First-principles data

Crystal	Symmetry	System	Functional	Remark	Result
amorphous phase of In-Ga-Zn-O with 10:1:1 cation stoichiometry	-	O atom (bonded to 3 In at 2.07 to 2.11 Å), sample 6, generated by quenching, no defect introduced	HSE06 on r2SCAN geometries	such values missed their lab check; a learned potential made the glass	¹⁷O quadrupolar coupling constant C_Q 3.41 MHz
NbN	P6̄m2, no. 187	interstitial beryllium diffusion	RPBE on r2SCAN geometries	not checked against measurements	migration energy in the (001) plane 4.56 eV; upper-bound activation energy for migration in three dimensions 5.08 eV; solution energy at the highest saddle point, relative to bulk Be 6.67 eV
Nb₂O₅ in the amorphous state	-	one Kr atom, most stable location in one simulation box, center-to-nearest-atom distance in undisturbed glass: 2.72 Å, shortest contact: Kr···O 2.92 Å	r2SCAN on r2SCAN+rVV10 geometries	not checked against measurements; a learned potential made the glass	insertion energy (from the gas phase, negative when bound) 0.68 eV
Al(CH3)3 adsorbed on Mo(321) precovered with 1.8 acac per nm²	-	1.67 nm² cell, acac: acetylacetonate	r2SCAN+rVV10//rev-vdW-DF2	the same calculation in rev-vdW-DF2 missed its lab check on clean surfaces; an adsorbed state may be short-lived; it may split as it lands; the layer has a lower arrangement that the search missed; the clean surface's cell may differ in width	ΔE_ads relative to the clean surface (positive = weaker adsorption) 0.37 eV
acetylacetone (enol) adsorbed on diamond(111), with one H on each top C atom	-	molecularly adsorbed at 1.14 per nm²	ωB97M-V//r2SCAN+rVV10	not checked against measurements	E_ads (negative for stable adsorption) -0.63 eV
F/AlN(0001) at θ = 0.75 F per surface Al	-	Mo atom (bonded to 2 O and 2 Cl, and to F of the surface) of intact adsorbed MoO2Cl2, surface concentration Γ = 1.00 nm⁻²	r2SCAN+rVV10	the slab has an unscreened polarization field; a bond of the surface opens	minimum bond distance r_min(Mo–O) 1.73 Å; max. Mo-O bond distance 1.74 Å; minimum bond distance r_min(Mo–Cl) 2.19 Å; max. Mo-Cl bond distance 2.22 Å; length of the Mo-F bond to the substrate 2.27 Å; Δz above the uppermost heavy atom of the adsorbate-free surface 1.1 Å
Si(100)-(2×1) surface made up of H–Si–Si–OH dimers with all OH groups on one side of the row	-	band of the Si-O stretch of O bonded to Mo and Si (mixed with the Mo-O stretch of O bonded to Mo and Si; one mode per cell) at the reacting site after the step O-H* + MoO2Cl2 → O-MoO2Cl* + HCl, simulation cell of 1.2 nm²	DFT-PBEsol	not checked against measurements; the product may have lower forms; rough, from few k-points	integrated IR absorption intensity per cell, summed over both in-plane polarisations 400 km/mol
IrAl	Pm3̄m, no. 221	vacancy-mediated migration of zirconium, substituting for Al, as a complex with a vacant Al site	PBEsol on r2SCAN geometries	the same calculation in r2SCAN missed its lab check	activation energy of diffusion at a fixed vacancy concentration 2.99 eV
amorphous In-Zn-O with In:Zn = 2:1	-	Zn atom (bonded to 4 O; 3.50 Å from the defect) at an O vacancy (charge 0; the missing O was bonded to 3 In; nearest metals In at 1.9 Å, In at 2.0 Å, In at 2.5 Å, Zn at 3.0 Å and Zn at 3.1 Å)	DFT-r2SCAN	such values missed their lab check; a learned potential made the glass	zinc-67 quadrupolar coupling C_Q -16.6 MHz; electric field gradient asymmetry parameter 0.45
layered hexagonal (held flat) Al0.75Sc0.25N with Zn on 4.17% of the cation sites and Si on 4.17% of the cation sites	-	stress-free, one quasi-random Al32Sc12Si2Zn2N48 cell	DFT (LDA)	not checked against measurements	lattice constant a 3.371 Å; lattice constant c 4.210 Å
SiCl₂I₂* → SiCl₂I* + I* on Co/Si-terminated CoSi₂(110)	-	-	harmonic transition-state theory on optB88-vdW//rev-vdW-DF2	the same calculation in rev-vdW-DF2 missed its lab check on barriers	decadic logarithm of the forward rate coefficient in s⁻¹ at 200 °C 10.4; decadic logarithm of the forward rate coefficient in s⁻¹ at 300 °C 10.9; decadic logarithm of the forward rate coefficient in s⁻¹ at 400 °C 11.2; log10 of the reverse rate constant in s⁻¹ at 300 °C, per site at unit coverages -1.6; log₁₀ of the surface reaction probability per collision from the gas phase at 300 °C 0.0
amorphous In-Ga-O with In:Ga = 1:1	-	O atom (bonded to 2 In and 1 Ga; 3.85 Å from the defect) at an O vacancy (charge +2; the missing O was bonded to 2 In and 2 Ga; nearest metals Ga at 2.0 Å, Ga at 2.1 Å, In at 2.4 Å, In at 2.5 Å and Ga at 3.2 Å)	LAK on r2SCAN geometries	such values missed their lab check; a learned potential made the glass	¹⁷O quadrupolar coupling constant C_Q 4.45 MHz
gaseous Mg(C6H8B)2 (C6H8B has SMILES CB1C=C[CH-]C=C1)	-	from the P21/c structure with 2 formula units per primitive unit cell	rev-vdW-DF2	-	electric dipole moment 0.00 D; ⟨Mg–B⟩ 2.445 Å; ⟨Mg–C⟩ 2.414 Å
o-HfO₂	Pca2₁, no. 29	complex formed by carbon on the oxygen site and carbon on the oxygen site, charge -2, at a 3-fold site of O and a 4-fold site of O, C1 symmetry, local vibrational mode: the highest of 2, mainly a stretch of C-C	PBEsol at r2SCAN's lattice	its lab check passed, but had no case like this	harmonic frequency ω 1014 cm⁻¹
monoclinic ZrO2	P21/c	Si on Zr's site next to Si on Zr's site, charge 0, C1 symmetry, local vibrational mode: the highest of 3	DFT-r2SCAN	its lab check passed, but had no case like this	harmonic frequency ω 907 cm⁻¹; harmonic wavenumber for a supercell of 72 lattice sites with single-k-point sampling 920 cm⁻¹; harmonic vibrational frequency ω after ²⁸Si-to-³⁰Si isotopic substitution of the defect's two Si atoms 894 cm⁻¹
Si vacancy near the interface of HfO₂/SiO₂ on (110)-oriented Si	-	4.4 Å into the Si from interface 4, the lower (110) face of Si against SiO2, at a site bonded to 4 Si	DFT-HSE06	one site in one model	total spin magnetic moment (q = -2) 0.00 μB; shortest Si-Si distance across the vacancy in charge state -2 2.65 Å